DFT results

| Crystal | Space group | Functional | Remark | Enthalpy of formation [eV per atom] |
|---|---|---|---|---|
| BaTiS3 | R-3c, #167 | MS1 | - | -1.75 |
| Mg3HfZr5 | Cm | PET-OMAD-S (machine-learned potential) | - | 0.06 |
| Sn3Si2 | R3m | optB88-vdW | - | 0.15 |
| Cs2RuCl6 | Fm-3m, #225 | DFT-LDA | doubtful: it includes the strain energy of another functional's geometry | -1.45 |
| ordered Zr2.5Ti0.5Sn | I4/mmm, #139 | DFT (PBEsol) | - | -0.39 |
| NaLi2AgHfS4 | P-42m, #111 | DFT (PBEsol) | - | -1.16 |
| BaMg2AgAl | I4mm, #107 | SOGGA | - | -0.12 |
| RuPt5Al6 | C2/m, #12 | DFT (PBEsol) | doubtful: it relaxed to a cell whose proportions differ from the given one's by over 8% | -0.93 |